Calculated properties

Task: estimate the r²SCAN result for Y2ZrIr (Pnma).
Answer: formation energy -0.53 eV per atom

Task: estimate the r²SCAN result for V2CH (R-3m).
Answer: formation energy -0.50 eV per atom